First-principles data

DFT (r2SCAN) run on VCr7 (I4/mmm) finished: formation energy = 0.01 eV per atom